Computed values

Compound & System & Theory & Remark & Log10 of the Eyring rate per bond in s⁻¹ (80 °C, 1 mol/L of etchant) \\
\hline
Si–O bond cleavage in Si(OH)F$_2$-OSiH$_3$ (a cluster model of SiO$_2$) by OH⁻ in aqueous solution & 1 further explicit water, etchant at 1 mol/L, associative path & DLPNO-CCSD(T)/CBS//B3LYP-D4 plus ωB97M-V/SMD solvation & this method missed its lab check; the change with temperature is unreliable; with so few waters the barrier may be far off & 2.4 \\